First-principles data

Crystal, Space group, Functional, Average distance between Ni and its 10 nearest neighbours [angstrom]
Al3CuNi2, Imma, PBEsol, 2.456